1. α-cristobalite SiO2(101) surface with 4.9 single silanol groups/nm², reaction O-SiH3* + MeOH → O-SiH2(OMe)* + H2 (co-reactant's ligand exchange; following O-H* + SiH3(NiPr2) → O-SiH3* + HNiPr2; the grafted Si is bonded to one O of the surface), 1.63 nm² surface cell: transition-state theory on rev-vdW-DF2//r2SCAN+rVV10 (remark: r2SCAN+rVV10 missed its lab check on barriers; a higher saddle may lie on the way) log10 of the rate constant of crossing the barrier in s⁻¹ (from the adsorbed state, 300 °C) -0.5, log10 of the rate constant of crossing the barrier in s⁻¹ (from the adsorbed state, 400 °C) 1.1
2. amorphous Si3N4 surface terminated with 4.3 NH2 and 4.3 NH per nm², etch step (*N)2(*NH)Si(NH2) + HF(g) + NH3(g) → (*N)2SiF(NH2)···*NH2 + NH3(g) (HF adding across the Si-N back bond (to *NH), with NH3 as the proton's relay), at the Si starting from N at 1.71, 1.71, 1.81 and 1.85 Å, 1.16 nm² surface cell: transition-state theory on RPBE//r2SCAN+rVV10 (remark: r2SCAN+rVV10 missed its lab check on barriers; a higher saddle may lie on the way; a lower path may exist; its edge-sharing tetrahedra may be unusually reactive; one patch of a glass that a learned potential made; one site of one small amorphous model; other bonds change too; the saddle covers only a later part of the step; the surface is metastable, as it has a lower form) log10 of the rate constant of crossing the barrier in s⁻¹ (from the adsorbed state, 25 °C) -5.6, log10 of the rate constant of crossing the barrier in s⁻¹ (from the adsorbed state, 250 °C) 2.1, log10 of the rate constant of crossing the barrier in s⁻¹ (from the adsorbed state, 600 °C) 6.2